First-principles data

Formula  Symmetry  Method  Surface energy γ [J m-2]
Sc₃MgAu₄ (123̄8) surface  R3̄m, rhombohedral  r2SCAN meta-GGA  1.30